Simulation summary

When orthorhombic La₂CuAsS₅ (Cmc2₁, #36) is calculated with r2SCAN, the energy above hull is 109 meV/atom, the cohesive energy is 4.69 eV/atom and the density is 4.79 g/cm³.

When monoclinic Li₃Mn(PO₄)₂ (C2/c, #15) is calculated with r2SCAN+U, the field gradient Vzz (Mn) is 1.68 ×10²¹ V/m², the field gradient's asymmetry (Mn) is 0.75, the quadrupole coupling size (Mn) is 13.4 MHz, the highest NQR line (Mn) is 3.69 MHz, the field gradient Vzz (P) is -1.68 ×10²¹ V/m² and the field gradient's asymmetry (P) is 0.10.

When InTaOBr2Cl2 (C2) is calculated with r2SCAN+rVV10 shifted to the HSE06 gap, the refractive index at 589 nm (nearly perpendicular to the bc plane) is 2.32, the refractive index at 589 nm (along b) is 2.47 and the refractive index at 589 nm (at 6° from c) is 2.85.

We ran r2SCAN on famatinite (Cu₃SbS₄) and found that its reflectance (450 nm) is 30 %, its reflectance (550 nm) is 26 %, its reflectance (633 nm) is 28 % and its reflectance (650 nm) is 28 %.

When monoclinic Sr₂NpZrS₆ (P2₁/c, #14) is calculated with r2SCAN+rVV10 shifted to the HSE06 gap, the refractive index at 589 nm (at 7° from a) is 2.68, the refractive index at 589 nm (nearly perpendicular to the ab plane) is 2.72 and the refractive index at 589 nm (along b) is 2.74.

When cristobalite-like germanium(IV) selenide (I4̄2d, #122) is calculated with r2SCAN+rVV10, the mean Bader charge (Ge) is 1.01 e and the mean Bader charge (Se) is -0.50 e.

When monoclinic LiSr₂OsN₄ (P2₁/m, #11) is calculated with HSE06, the sizes of the largest moments within atomic spheres (Os) is 0.29 μB.

When ScHfInGa (P4mm) is calculated with r2SCAN, the colour CIELAB (L*) is 76, the colour CIELAB (a*) is -1, the colour CIELAB (b*) is 2 and the colour CIELAB (C*) is 2.

When ZnIn2SnCl6 (P1) is calculated with HSE06, the calculated band gap is 3.08 eV.

We ran r2SCAN on monoclinic MnAu₆Sn (C2/m, #12) and found that its sizes of spin moments (with spin-orbit coupling, Mn) is 4.33 μB and its net spin moment (with spin-orbit coupling) is 4.43 μB per formula unit.

When orthorhombic Y₂AuGa (Amm2, #38) is calculated with r2SCAN, the electrons per atom (filled shells, Y 4d) is 2.0, the band centre from the Fermi level (filled shells, Y 4d) is -2.09 eV, the electrons per atom (filled shells, Au 5d) is 9.5, the band centre from the Fermi level (filled shells, Au 5d) is -5.11 eV, the electrons per atom (filled shells, Ga 4s) is 1.2 and the band centre from the Fermi level (filled shells, Ga 4s) is -6.27 eV.

We ran r2SCAN on hexagonal Y₂PdSi₃ (P6/mmm, #191) and found that its wavelength (dip in reflectance) is 400 nm and its reflectance (dip in reflectance) is 41 %.

When rhombohedral La₂Zn₁₅Al₂ (R3̄m, #166) is calculated with r2SCAN, the width of hyperbolic range is 0.00 eV and the mean interband ε2 from 800 to 2500 nm is 46.

When ZrIr2In7 (I4/mmm) is calculated with r2SCAN, the states at Fermi level with spin-orbit coupling is 0.33 per eV per atom.

We ran r2SCAN+U on Mn3Cr3W2O16 (P1) and found that its mean Bader charge (Mn) is 1.94 e, its mean Bader charge (Cr) is 1.88 e, its mean Bader charge (W) is 3.20 e and its mean Bader charge (O) is -1.12 e.

We ran r2SCAN+rVV10 on triclinic C₉H₆EuN₃O₇ (P1̄, #2) and found that its elastic constant (C45) is 0.8 GPa, its elastic constant (C46) is 4.4 GPa and its elastic constant (C56) is 0.1 GPa.

When monoclinic C₁₆H₁₄Ag₄I₅N (Pc, #7) is calculated with r2SCAN+rVV10 shifted to the HSE06 gap, the refractive index at 589 nm (along b) is 2.11, the refractive index at 589 nm (at 5° from c) is 2.15 and the refractive index at 589 nm (nearly perpendicular to the bc plane) is 2.23.

We ran r2SCAN on Sr2Ga (C2/m) and found that its calculated band gap is 0.00 eV.

We ran r2SCAN+rVV10 shifted to the HSE06 gap on monoclinic FrHBrCl (Pm, #6) and found that its refractive index at long wavelengths is 1.61, its electronic permittivity is 2.60, its refractive index at 589 nm is 1.63, its birefringence at long wavelengths is 0.172, its birefringence at 589 nm is 0.187 and its Abbe number is 39.

We ran r2SCAN on AgPdF3 (P21/m) and found that its shear modulus is 10.8 GPa, its Young's modulus is 29.8 GPa, its Poisson ratio is 0.38, its density is 6.39 g/cm³, its hydrostatic bulk modulus is 30.0 GPa and its universal anisotropy index is 11.

We ran r2SCAN on hexagonal Mg₇Ga (P6̄m2, #187) and found that its colour CIELAB (L*) is 95, its colour CIELAB (a*) is 0.00, its colour CIELAB (b*) is 0.00 and its colour CIELAB (C*) is 0.00.

When La4YBi5 (I4/m) is calculated with r2SCAN+rVV10, the states at Fermi level with spin-orbit coupling is 0.17 per eV per atom.

We ran r2SCAN on tetragonal YMg₃Cu (I4mm, #107) and found that its volume is 22.6 Å³/atom.

When hexagonal Ta₂SiC (P6₃/mmc, #194) is calculated with r2SCAN, the mean Bader charge (Ta) is 1.47 e, the mean Bader charge (Si) is -0.96 e and the mean Bader charge (C) is -1.97 e.

We ran r2SCAN on hexagonal Zr₃Mn₃Ge₂Si (P6̄2m, #189) and found that its nearest neighbours (Mn–Si) is 2.49 Å, its nearest neighbours (Mn–Ge) is 2.64 Å and its nearest neighbours (Zr–Si) is 2.78 Å.

When tetragonal SrZnBr₄ (I4₁/a, #88) is calculated with r2SCAN+rVV10, the electron density of states mass is 0.35 m_e, the effective density of conduction states at 300 K is 5.1e+18 per cm³, the distance to the next conduction band is 1.49 eV, the hole mass is 2.6 m_e, the hole density of states mass is 5.1 m_e and the effective density of valence states at 300 K is 2.9e+20 per cm³.

We ran r2SCAN+U on Rb2NpZrO6 (Fm-3m) and found that its electrons per atom (filled shells, Rb 4p) is 5.9, its band centre from the valence band top (filled shells, Rb 4p) is -8.32 eV, its electrons per atom (filled shells, Np 6d) is 1.7, its band centre from the valence band top (filled shells, Np 6d) is -2.75 eV, its electrons per atom (filled shells, Np 5f) is 3.5 and its band centre from the valence band top (filled shells, Np 5f) is -1.31 eV.

We ran GW (G0W0 from r2SCAN) on Ca3Al2O6 (I4/mmm) and found that its calculated band gap is 5.22 eV.

When the 119Sn Mössbauer spectrum of tetragonal BaCuIn₂Sn (I4mm, #107) is calculated with r2SCAN, the isomer shift against CaSnO3 or SnO2 (Sn) is 2.09 mm/s, the quadrupole splitting (Sn) is 0.27 mm/s, the field gradient Vzz (Sn) is -3.23 ×10²¹ V/m² and the field gradient's asymmetry (Sn) is 0.00.

When triclinic C₃H₃KN₁₀O₂ (P1̄, #2) is calculated with HSE06, the calculated least direct gap is 4.24 eV and the calculated band gap with spin-orbit coupling is 4.11 eV.

We ran HSE06 on monoclinic K₃Y₂NpTe₆ (C2/m, #12) and found that its calculated least direct gap is 2.20 eV.

We ran r2SCAN on MnRh3Zn3 (R-3m) and found that its energy of formation is -0.39 eV/atom.